Simulation summary

Within r2SCAN+U shifted to the HSE06 gap, Na2UMoO6 in P21/c, monoclinic is found to have a static index of refraction (electronic only) of 2.49, an ion-clamped dielectric constant of 6.18, a refractive index at 589 nm of 2.66, a zero-frequency electronic birefringence Δn(0) of 0.058, a birefringence Δn at 589 nm of 0.792 and a photon energy hν at the 1 per micron onset of direct absorption of 1.23 eV.

Within HSE06 hybrid DFT, CsLiCeBr6 in P-31c, trigonal is found to have a theoretical band-gap energy of 2.68 eV.